Calculated properties

CoPtNiAl3 (space group C2/m, monoclinic) was studied in DFT-PBE, where its formation energy per atom equals -0.70 eV/atom.